First-principles data

AlP (F-43m) with Si on 1.56% of the Al sites (3.8×10²⁰ cm⁻³), periodic array of neutral dopants, at the undoped r2SCAN lattice, no spin-orbit coupling
functional: r2SCAN meta-GGA
remark: the same calculation in HSE06 missed its lab check
height of the Fermi level above the valence band top: 2.128 eV
electron optical effective mass: 0.400 m0
Drude plasma frequency: 1.15 eV

GaAlAs2 (P-4m2) with Se on 3.12% of the As sites (6.8×10²⁰ cm⁻³), ordered alloy, periodic array of neutral dopants, at the undoped r2SCAN lattice, no spin-orbit coupling
functional: TASK on r²SCAN geometries
remark: the same calculation in HSE06 missed its lab check; the sampled k-points may miss some valleys
height of the Fermi level above the valence band top: 2.456 eV
electron optical effective mass: 0.341 m0
Drude plasma frequency: 1.66 eV

ZnO:As (P63mc, [As] = 1.2×10²¹ cm⁻³, 2.78% of Zn sites), periodic array of neutral dopants, at the undoped r2SCAN lattice, site symmetry m, no spin-orbit coupling
functional: r2SCAN meta-GGA
remark: the same calculation in HSE06 missed its lab check; another form is close in energy, and other methods may prefer it
height of the Fermi level above the valence band top: 2.487 eV
optical band gap widening: 1.392 eV
electron optical effective mass: 0.512 m0
Drude plasma frequency: 1.78 eV

GaP (F-43m) with S replacing 1.56% of the P atoms (3.9×10²⁰ cm⁻³), periodic array of neutral dopants, at the undoped r2SCAN lattice, no spin-orbit coupling
functional: TASK on r²SCAN geometries
remark: the same calculation in HSE06 missed its lab check; the sampled k-points may miss some valleys
height of the Fermi level above the valence band top: 2.496 eV
electron optical effective mass: 0.361 m0
Drude plasma frequency: 1.21 eV

InAlP2 (P-4m2) with a substitutional Si concentration of 3.4×10²⁰/cm³ (3.12% of Al lattice sites), ordered alloy, periodic array of neutral dopants, at the undoped r2SCAN lattice, no spin-orbit coupling
functional: LAK on r²SCAN geometries
remark: the same calculation in HSE06 missed its lab check; the sampled k-points may miss some valleys
height of the Fermi level above the valence band top: 2.443 eV
electron optical effective mass: 0.479 m0
Drude plasma frequency: 0.989 eV

InN:C (P63mc, [C] = 2.0×10²¹ cm⁻³, 6.25% of In sites), periodic array of neutral dopants, at the undoped r2SCAN lattice, site symmetry m, no spin-orbit coupling
functional: LAK on r²SCAN geometries
remark: the same calculation in HSE06 missed its lab check; the host is distorted throughout the cell; the Fermi level is uncertain
height of the Fermi level above the valence band top: 1.959 eV
optical band gap widening: 1.871 eV

Al-doped wurtzite CdSe (P6₃mc) with Al on 2.78% of the Cd sites (4.9×10²⁰ cm⁻³), periodic array of neutral dopants, at the undoped r2SCAN+rVV10 lattice, no spin-orbit coupling
functional: TASK on r²SCAN geometries
remark: the same calculation in HSE06 missed its lab check
height of the Fermi level above the valence band top: 2.991 eV
optical band gap widening: 1.054 eV
electron optical effective mass: 0.343 m0
Drude plasma frequency: 1.40 eV